Computed values

At the r2SCAN+rVV10 level, antipolar orthorhombic (Pbca) Hf0.5Zr0.5O2 with La on 6.25% of the cation sites and compensating vacancies on 1.56% of the O sites (clamped to the polar phase's (001) plane at +1% biaxial strain, in its own lowest orientation, one quasi-random Hf15Zr15La2O63 cell) (remark: not checked against measurements) shows an energy relative to the polar Pca21 film of -13.3 meV per formula unit.

At the HSE06 on r2SCAN+rVV10 geometries level, polar orthorhombic ZrO₂ (space group 29) with cation-site Gd at 6.25% and compensating O vacancies on 1.56% of the O sublattice (in-plane cell vectors of the polar phase's (111) plane scaled by -2% biaxial strain, own orientation of lowest energy, one special quasi-random Zr₃₀Gd₂O₆₃ cell) (remark: not checked against measurements; the polar phase is strongly distorted; the best-oriented polar phase is strongly distorted) shows an energy relative to the polar Pca21 film of 0.0 meV per formula unit.

According to PBEsol, o-Hf₀.₅Zr₀.₅O₂ (Pca2₁, polar) (in-plane cell vectors of the polar phase's (111) plane scaled by -3% biaxial strain, own orientation of lowest energy, one special quasi-random Hf₁₆Zr₁₆O₆₄ cell) (remark: not checked against measurements) has an energy relative to the polar Pca21 film of -0.7 meV per formula unit.

At the LDA level, Ca-doped m-HfO₂ (P21/c), 3.12 cat% Ca, with 1.56% compensating O vacancies (in-plane cell vectors of the polar phase's (001) plane scaled by +1% biaxial strain, own orientation of lowest energy, one special quasi-random Hf₃₁CaO₆₃ cell) (remark: not checked against measurements) shows an energy relative to the polar Pca21 film of -43.2 meV per formula unit.

At the LDA level, tetragonal (P42/nmc) HfO2 with Ba on 3.12% of the cation sites and compensating vacancies on 1.56% of the O sites (clamped to the polar phase's (111) plane at +3% biaxial strain, in its own lowest orientation, one quasi-random Hf31BaO63 cell) (remark: the same calculation in r2SCAN+rVV10 missed its lab check; the tetragonal cell is distorted, and is tetragonal only on average) shows an energy relative to the polar Pca21 film of 10.4 meV per formula unit.

According to r2SCAN+rVV10, Ba-doped m-ZrO₂ (P21/c), 3.12 cat% Ba, with 1.56% compensating O vacancies (in-plane cell vectors of the polar phase's (001) plane scaled by -1% biaxial strain, own orientation of lowest energy, one special quasi-random Zr₃₁BaO₆₃ cell) (remark: not checked against measurements) has an energy relative to the polar Pca21 film of -14.2 meV per formula unit.

At the HSE06 on r2SCAN+rVV10 geometries level, non-polar orthorhombic (Pbcn) HfO2 (clamped to the polar phase's (111) plane at +2% biaxial strain, in its own lowest orientation) (remark: not checked against measurements) shows an energy relative to the polar Pca21 film of 9.3 meV per formula unit.

At the HSE06 on r2SCAN+rVV10 geometries level, polar orthorhombic (Pca21) Hf0.5Zr0.5O2 with Al on 6.25% of the cation sites and compensating vacancies on 1.56% of the O sites (clamped to the polar phase's (001) plane at +2% biaxial strain, in its own lowest orientation, one quasi-random Hf15Zr15Al2O63 cell) (remark: not checked against measurements) shows an energy relative to the polar Pca21 film of -11.9 meV per formula unit.